First-principles data

Task: estimate the transition-state theory on r²SCAN+rVV10 result for the reaction O-H* + Ru(EtCp)2 → O-Ru(EtCp)* + EtCpH (Ru(EtCp)2 = bis(ethylcyclopentadienyl)ruthenium) at a full inhibitor layer of benzotriazole (bound by benzotriazole + OH* → C6H4N3* + H2O; 2.1 per nm²) on amorphous SiO₂ with 4.1 OH/nm² (lateral cell area 1.45 nm², under 10 Pa of gas) (remark: not checked against measurements; an unconfirmed saddle; one patch of a glass that a learned potential made; the slab has a lower form; with estimated vibrations).
Answer: Arrhenius activation energy Ea with the adsorbed state as initial state, T = 250 °C 2.48 eV, log10(A / s⁻¹) for the reaction from the adsorbed state at 250 °C 11.1, log10 of the forward rate constant from the adsorbed state (s⁻¹) at 250 °C -12.8, log10(k_rev/s⁻¹) at 250 °C 5.4 and log10 of the reactive sticking probability at 250 °C -22.1